First-principles data

Crystal; Symmetry; System; Method; Remark; Result
wurtzite aluminium nitride; -; vacancy–Ga complex (VAl–GaAl), charge -2, spin 1/2, about Cs symmetry, nucleus: N with 4 Al at 1.89 to 1.90 Å, 2.89 Å from the atom with the most spin, mean of 2 alike; DD-PBE0 on HSE06 geometries; -; "isotropic hyperfine parameter A_iso of ¹⁴N 3.83 MHz; dipolar hyperfine coupling T of ¹⁴N (A∥ = A_iso + 2T) 2.07 MHz; ¹⁴N NQCC -0.07 MHz; atomic spin population (Voronoi partitioning) 0.035 electrons"
wurtzite gallium mononitride; -; F–Mn complex (F_i–Mn_Ga), charge +2, spin 1/2, about Cs symmetry, nucleus: N with 1 Mn at 1.56 Å and 1 Ga at 2.03 Å, 1.56 Å from the atom with the most spin; DD-PBE0 on HSE06 geometries; may be spin-contaminated; "isotropic hyperfine parameter A_iso of ¹⁴N -18.2 MHz; dipolar hyperfine coupling T of ¹⁴N (A∥ = A_iso + 2T) -17.3 MHz; ¹⁴N NQCC 4.44 MHz; atomic spin population (Voronoi partitioning) -0.391 electrons"
h-BN; P63/mmc; N on B's site, at the measured lattice, charge -1, spin 1/2, about Cs symmetry, nucleus: N with 1 N at 1.42 Å and 2 B at 1.43 to 1.47 Å, 1.42 Å from the atom with the most spin, mean of 2 alike; r2SCAN on HSE06 geometries; "a lower, rearranged state exists; in a test radical the isotropic part was over 25% off the all-electron value"; "isotropic hyperfine parameter A_iso of ¹⁴N -2.93 MHz; dipolar hyperfine coupling T of ¹⁴N (A∥ = A_iso + 2T) 1.03 MHz"
beta-trisilicon tetranitride; P63/m; Se substitutional on N (SeN), charge +2, spin 1/2, on the N site with 3 Si at a mean 1.73 Å, about C3h symmetry, nucleus: N with 3 Si at 1.73 Å, 5.76 Å from the atom with the most spin, mean of 2 alike; PBEsol on HSE06 geometries; -; "isotropic hyperfine parameter A_iso of ¹⁴N 0.61 MHz; dipolar hyperfine coupling T of ¹⁴N (A∥ = A_iso + 2T) 0.97 MHz; ¹⁴N NQCC -1.89 MHz; atomic spin population (Voronoi partitioning) 0.018 electrons"